First-principles data

Crystal, Symmetry, Case, Functional, Remark, Result, experiment
trigonal MoNbTaP3, P3m1, "Te_P (next to 3 Nb and 3 Ta), 1 in 12", HSE06 hybrid DFT, -, density of states within about 0.4 eV of the Fermi level 0.311 states/eV per atom, -
tetragonal AlZn2Ag9, P4/mmm, "Ag_Zn[0], 24-atom cell", r2SCAN meta-GGA, -, mean outward shift of the defect site's first shell of neighbours 0.022 Å; largest shift of a host atom 0.037 Å, -
monoclinic Au10VNb, C2/m, -, r2SCAN meta-GGA, not the ground state, volume 17.5 Å³/atom, -
LiNbO3-type TiMgO3, R3c, "Ta_Ti, 1 in 8", BLYP, doubtful: it includes the strain energy of another functional's geometry, substitution energy 1.44 eV, -
trigonal Al2Pt2LaMg (11-20), P-3m1, 8.8 Å film, MGGAC, -, work function 4.04 eV, -
monoclinic Sn2NbS4Se2, C2/m, "nanosheet, 3 layers", TM, -, work function 5.54 eV, -
hexagonal SnIn (11-20), P-6m2, 9.7 Å film, HSE12, -, calculated band gap 0.00 eV, "bulk SnIn (phase not stated): band gap 0 eV (a metal, no gap)"
YB4, P4/mbm, "P substituting for B (site 1 of 3), 1 in 32", DFT (PBEsol), -, substitution energy 3.37 eV, -